Computed values

Crystal, Method, Result
"TiN/HfO2 (2.1 nm)/SiO2 (0.7 nm) gate stack with 3 vacancies in the oxygen plane, 4 vacancies in the contact plane and 4 C in the second plane", GGA-PBE, work of separation 9.09 J/m²
MoC/HfO2 (2.2 nm)/SiO2 (0.5 nm) with 1 C and 2 N in the oxygen plane, PBEsol rigid separation, work of separation 7.49 J/m²
"Y3Si5–Si junction (Sn fraction 1/3 in atomic layer 1, doping density N = 3 × 10²⁰ cm⁻³)", GGA-PBEsol, work of separation 2.80 J/m²; Fermi level's depth in the slab's own bands 0.00 eV
Cu Σ5(100) twist GB + Y, VASP (PBEsol), work of separation 2.50 J/m²; segregation energy -1.55 eV per solute; segregation energy of the least bound solute -1.55 eV; boundary expansion 1.03 Å
Σ = 5 (210) CSL boundary in Cu with B and Mo segregants, GGA-PBE, work of separation 2.93 J/m²; segregation energy -1.62 eV per solute; segregation energy of the least bound solute -1.93 eV; boundary expansion 0.919 Å
"TiC metal gate on 1.8 nm HfO2 over a 0.7 nm SiO2 interfacial layer (3 O-plane and 4 contact-plane sites vacant, 3 N and 1 O incorporated in the second plane)", GGA-PBEsol, work of separation 10.9 J/m²
"ZrN/2.3 nm HfO2/0.7 nm SiO2 gate stack (cap plane: 2 Al + 1 Ti, O-plane vacancies: 3, contact-plane vacancies: 4, 2nd plane: 2 O)", GGA-PBE, work of separation 5.49 J/m²
Pt contact to GaP(110) with 2 monolayers of interfacial ZnS, GGA-PBEsol, work of separation 1.06 J/m²; pinning slope S 0.23
"TaC-gated stack (high-k: 2.5 nm HfO2, IL: 0.5 nm SiO2) incorporating 3 C (O plane) and 2 W (contact plane)", GGA-PBE, work of separation 8.43 J/m²
WC gate on 2.3-nm-thick HfO2 and 0.5-nm-thick SiO2 with a capping plane containing 1 Y and an oxygen plane containing 2 C, GGA-PBE, work of separation 6.98 J/m²
Zr3Si5–Si junction with doping density N = 3 × 10²⁰ cm⁻³, our DFT code (LDA), work of separation 2.66 J/m²; Fermi level's depth in the slab's own bands 0.11 eV; log10 of the n-type contact resistivity -9.46 Ω cm²; log10 of the p-type contact resistivity -8.39 Ω cm²
Ru (10-12) twin with Ta, GGA-PBE, work of separation 5.51 J/m²; embrittling potency -0.186 eV per solute; segregation energy of the least bound solute -0.665 eV; boundary expansion 0.530 Å
"NbN/HfO2/SiO2 structure (t_HfO2 = 1.8 nm, t_SiO2 = 1 nm) whose cap, oxygen and second planes respectively contain 1 Sc, 3 N and 2 vacancies", GGA-PBEsol, work of separation 6.82 J/m²
"Ir/Ru/BaZrO3 (BO2 termination, ε = −1%, Ca and Ge in the oxide surface region)", GGA-PBEsol, work of separation 3.80 J/m²
ruthenium Σ7(21-30) grain boundary co-doped with boron and hafnium, GGA-PBE, work of separation 4.92 J/m²; segregation energy -1.77 eV per solute; embrittling potency -0.025 eV per solute; segregation energy of the least bound solute -1.51 eV
Σ = 5 (210) CSL boundary in Ag with B and Zr segregants, VASP (PBEsol), work of separation 2.31 J/m²; boundary expansion 0.940 Å
Cu Σ5(210) GB + P, GGA-PBE, work of separation 2.15 J/m²; segregation energy -0.859 eV per solute; segregation energy of the least bound solute -0.859 eV
Ti contact to GaAs(110) with 3 monolayers of interfacial ZnSe, GGA-PBEsol, work of separation 1.02 J/m²
"CoSi2 on Si, type B, 1/3 B in plane 2, doped to 3 × 10²⁰ cm⁻³", our DFT code (PBE), work of separation 2.65 J/m²; Fermi level's depth in the slab's own bands 0.071 eV; log10 of the n-type contact resistivity -8.57 Ω cm²; log10 of the p-type contact resistivity -9.22 Ω cm²
HfN/HfO2 (2.1 nm)/SiO2 (0.5 nm) with 2 C and 1 N in the oxygen plane, PBEsol rigid separation, work of separation 8.71 J/m²
"NiSi2 on silicon in the type B orientation, platinum first, with aluminum making up 1/3 of atomic plane 2 and 3 × 10²⁰ dopants per cm³", GGA-PBEsol, work of separation 2.30 J/m²; Fermi level's depth in the slab's own bands 0.011 eV
"Au electrode with a contact layer of Ru on +0%-strained, BO2-terminated BaZrO3 surface-modified with Ca", our DFT code (PBEsol), work of separation 3.23 J/m²
Cu Σ5(210) GB + Ag, our DFT code (PBE), work of separation 2.21 J/m²; segregation energy -0.535 eV per solute; embrittling potency 0.169 eV per solute; segregation energy of the least bound solute -0.535 eV
Cu Σ5(100) twist with Al and Zr, VASP (PBEsol), work of separation 3.08 J/m²; segregation energy -0.574 eV per solute
ruthenium Σ7(21-30) grain boundary co-doped with boron and beryllium, GGA-PBE, work of separation 5.14 J/m²; segregation energy -1.90 eV per solute; embrittling potency -0.244 eV per solute; segregation energy of the least bound solute -1.78 eV
Ru-doped Ti Σ7(21-30) GB, our DFT code (PBE), work of separation 3.54 J/m²; segregation energy -1.07 eV per solute; segregation energy of the least bound solute -1.07 eV; boundary expansion 0.411 Å